Calculated properties

With GGA-PBEsol, we obtain for In3Sc2Y [P4/mmm, no. 123] an elastic constant C33 of 83.12 GPa, an elastic constant C44 of 58.66 GPa, a Drude plasma energy (mean over directions) of 2.927 eV, a Drude plasma energy (in the basal plane) of 3.116 eV, a Drude plasma energy (along c) of 2.508 eV and a resistivity times mean free path, ρλ (mean over directions) of 26.54 10⁻¹⁶ Ω m². Calculations on CdCu2S4Ti [I-42m, no. 121] with GGA-PBEsol yield an elastic constant C33 of 100.2 GPa, an elastic constant C44 of 20.72 GPa, a Poisson's ratio (Hill average) of 0.397, a longitudinal speed of sound in a polycrystal of 4.930 km/s, a transverse speed of sound in a polycrystal of 2.041 km/s and an elastic Debye temperature of 255.5 K. With HSE06, we obtain for CaMg2O8Sb2 [P-3, no. 147] an elastic constant C33 of 108.5 GPa, an elastic constant C44 of 14.47 GPa, a Poisson's ratio (Hill average) of 0.358, a longitudinal speed of sound in a polycrystal of 5.333 km/s, a transverse speed of sound in a polycrystal of 2.504 km/s and an elastic Debye temperature of 331.7 K. With GGA-PBEsol, we obtain for CdTaTi [P4/nmm, no. 129] an elastic constant C33 of 122.8 GPa, an elastic constant C44 of 73.94 GPa, a Drude plasma energy (mean over directions) of 3.674 eV, a Drude plasma energy (in the basal plane) of 4.242 eV, a Drude plasma energy (along c) of 2.121 eV and a resistivity times mean free path, ρλ (mean over directions) of 14.58 10⁻¹⁶ Ω m². Calculations on ordered PbS0.6Se0.4 [R-3m, no. 166] with GGA-PBEsol yield an elastic constant C33 of 82.13 GPa, an elastic constant C44 of 49.62 GPa, a Poisson's ratio (Hill average) of 0.266, a longitudinal speed of sound in a polycrystal of 3.527 km/s, a transverse speed of sound in a polycrystal of 1.991 km/s and an elastic Debye temperature of 220.5 K. With GGA-PBEsol, we obtain for InAl3PSb3 [R3m] an elastic constant C33 of 104.1 GPa, an elastic constant C44 of 25.83 GPa, a highest zone-centre vibration of the computed cell of 358.4 cm⁻¹, a Poisson's ratio (Hill average) of 0.281, a Vickers hardness (empirical estimate) of 4.389 GPa and a longitudinal speed of sound in a polycrystal of 4.659 km/s. With WC, we obtain for AlNaS2 [P-3m1, no. 164] an elastic constant C33 of 115.3 GPa, an elastic constant C44 of 28.53 GPa, a Poisson's ratio (Hill average) of 0.237, a longitudinal speed of sound in a polycrystal of 6.607 km/s, a transverse speed of sound in a polycrystal of 3.881 km/s and an elastic Debye temperature of 487.9 K. Calculations on CTiV [P-3m1] (2 + 2 superlattice) with GGA-PBEsol yield an elastic constant C33 of 357.8 GPa, an elastic constant C44 of 52.00 GPa, a Drude plasma energy (mean over directions) of 3.152 eV, a Drude plasma energy (in the basal plane) of 3.324 eV, a Drude plasma energy (along c) of 2.778 eV and a resistivity times mean free path, ρλ (mean over directions) of 14.51 10⁻¹⁶ Ω m². With HSE06, we obtain for Cl6IrLiRb2 [I4/m, no. 87] an elastic constant C33 of 31.77 GPa, an elastic constant C44 of 15.14 GPa, a Poisson's ratio (Hill average) of 0.313, a longitudinal speed of sound in a polycrystal of 3.140 km/s, a transverse speed of sound in a polycrystal of 1.637 km/s and an elastic Debye temperature of 187.1 K. Calculations on Ba2RuZnN [P4/mmm] with HSE06 yield an elastic constant C33 of 276.5 GPa, an elastic constant C44 of 20.97 GPa, a Poisson's ratio (Hill average) of 0.289, a longitudinal speed of sound in a polycrystal of 4.039 km/s, a transverse speed of sound in a polycrystal of 2.201 km/s and an elastic Debye temperature of 249.9 K. Calculations on Al5HfTaTi [P4/mmm, no. 123] with GGA-PBEsol yield an elastic constant C33 of 226.8 GPa, an elastic constant C44 of 99.49 GPa, a Poisson's ratio (Hill average) of 0.221, a longitudinal speed of sound in a polycrystal of 5.855 km/s, a transverse speed of sound in a polycrystal of 3.503 km/s and an elastic Debye temperature of 453.9 K. With GGA-PBEsol, we obtain for BrSbSr2 [I4_1/amd, no. 141] an elastic constant C33 of 41.01 GPa, an elastic constant C44 of 12.01 GPa, a Poisson's ratio (Hill average) of 0.238, a longitudinal speed of sound in a polycrystal of 3.372 km/s, a transverse speed of sound in a polycrystal of 1.976 km/s and an elastic Debye temperature of 199.5 K. With GGA-PBEsol, we obtain for N5Nb2Ta2V [P-6m2, no. 187] an elastic constant C33 of 841.5 GPa, an elastic constant C44 of 240.1 GPa, a Poisson's ratio (Hill average) of 0.218, a longitudinal speed of sound in a polycrystal of 7.834 km/s, a transverse speed of sound in a polycrystal of 4.702 km/s and an elastic Debye temperature of 713.2 K. Calculations on HfNTa2 [P4/nmm, no. 129] with HSE06 yield an elastic constant C33 of 389.4 GPa, an elastic constant C44 of 103.0 GPa, a Poisson's ratio (Hill average) of 0.322, a longitudinal speed of sound in a polycrystal of 4.811 km/s, a transverse speed of sound in a polycrystal of 2.466 km/s and an elastic Debye temperature of 332.5 K. With GGA-PBEsol, we obtain for Ca2InPd3 [R-3m, no. 166] an elastic constant C33 of 173.3 GPa, an elastic constant C44 of 27.45 GPa, a Poisson's ratio (Hill average) of 0.322, a longitudinal speed of sound in a polycrystal of 4.436 km/s, a transverse speed of sound in a polycrystal of 2.274 km/s and an elastic Debye temperature of 280.6 K. With GGA-PBEsol, we obtain for Cu3Ga2Ir4 [P-3m1, no. 164] an elastic constant C33 of 403.0 GPa, an elastic constant C44 of 63.64 GPa, a Poisson's ratio (Hill average) of 0.369, a longitudinal speed of sound in a polycrystal of 4.671 km/s, a transverse speed of sound in a polycrystal of 2.128 km/s and an elastic Debye temperature of 303.1 K.